Within LDA, antipolar orthorhombic Pbca ZrO2 with a cobalt cation fraction of 9.38% and a compensating oxygen-vacancy concentration of 4.69% of O sites (fully relaxed, single Zr29Co3O61 SQS) (remark: not checked against measurements; a structure wasn't relaxed in its final electronic state) is found to have an E − E_Pca2_1 of -26.8 meV per formula unit.
monoclinic (P21/c) HfO2 with Fe on 6.25% of the cation sites and compensating vacancies on 1.56% of the O sites (stress-free, one quasi-random Hf30Fe2O63 cell) was studied in LDA (remark: not checked against measurements), where its E − E_Pca2_1 equals -53.0 meV per formula unit.